Calculated properties

crystal & space group & theory & remark & formation energy referenced to the I4/mmm phases of Rb₂CuAuCl₂Br₄ and K₂CuAuCl₂Br₄ [meV per atom] \\
\hline
K3RbCu2Au2Cl4Br8 & P-4m2 & r2SCANh & doubtful: it includes the strain energy of another functional's geometry & -0.054 \\